Within rev-vdW-DF2, cyclo-C(O)CCHCHCCCH2CH2_ads at the Ir(100) surface is found to have a minimum bond length from adsorbed-species oxygen to surface iridium of 2.17 Å, a minimum bond length from adsorbed-species carbon to surface iridium of 1.96 Å, an internal O-C bond length of the adsorbate of 1.39 Å and a longest C-C bond length in the adsorbate of 1.55 Å.